Calculated properties

| Crystal | Case | Theory | Remark | E(+1/0) − Ev, m-HfO2 [eV] |
|---|---|---|---|---|
| oxygen vacancy with an added hydrogen atom near the interface of monoclinic HfO2(001) deposited on amorphous SiO2 | depth in a-SiO2 = 2.0 Å, relative to interface 1 | HSE06 | one site in one model; one charge is only metastable; includes a wider rearrangement of the stack; this method missed its lab check | 6.38 |